According to r2SCAN+rVV10, InNbO2 (P-6m2) has a heat of formation of -2.1 eV per atom.